Computed values

| Compound | Symmetry | Method | Remark | Energy of mixing ΔE$_{mix}$ (reference states: Sr$_{3}$MgNb$_{2}$O$_{9}$ and Pb$_{3}$MgNb$_{2}$O$_{9}$, both in space group P$\bar{3}$m1) [meV/atom] |
|---|---|---|---|---|
| Sr$_{2}$PbMgNb$_{2}$O$_{9}$ | P$\bar{3}$m1, No. 164 | DFT (PBE) | doubtful: the cell and its end members may not have kept one structure | 1.355 |